First-principles data

We ran HSE06 on PuIn3 [P4/mmm, #123] (biaxial ε∥ = +2.4%, (001) plane) (remark: not the ground state) and found that its average DOS within approximately ±0.4 eV of the Fermi level is 0.410 states/eV per atom and its largest on-site spin moment is 4.968 μB.